Calculated properties

With transition-state theory on rev-vdW-DF2//r2SCAN+rVV10, we obtain for the reaction [C7H17NO2Si]H* + MoCl5 → [C7H17NO2Si]MoCl4* + HCl at a full inhibitor layer of (3-aminopropyl)triethoxysilane (bound by APTES + H* → SiC7H18NO2* + C2H6O; 1.4 per nm²), less one molecule per cell, on amorphous SiO₂ with 4.1×10¹⁴ OH/cm² (1.45 nm² cell, gas at 10 Pa) (remark: not checked against measurements; an unconfirmed saddle; one patch of a glass that a learned potential made; the slab has a lower form; with estimated vibrations) a lg(k/s⁻¹) for the reaction starting from the adsorbed state, 400 °C of 2.3.